Simulation summary

At the r2SCAN+D3(BJ) level, cesium lithium gold fluoride (Cs2LiAuF6) [I4/mmm] (+6.75% [110]/[001] shear strain) shows a static ε_r of 10.5. According to rev-vdW-DF2, intermetallic HfZr2 [P6/mmm] has a DOS within ~0.2 eV of E_F of 0.760 states/eV per atom and an average Fermi velocity of 3.754 10⁵ m/s. According to GGA-PBEsol, intermetallic Nb2Pd [Fmmm] (biaxial ε_∥ = -0.5%, (100) plane) has a DOS within ~0.2 eV of E_F of 0.696 states/eV per atom, an average Fermi velocity of 5.081 10⁵ m/s, a strain energy of 0.410 meV per atom and a mean in-plane stress σ_∥ (positive = tensile) of -0.764 GPa. At the DSH level, orthorhombic Cu2ZnSiS4 shows a computed bandgap of 3.27 eV. As measured, it has a band gap of 3.04 eV (orthorhombic, wurtzite-derived).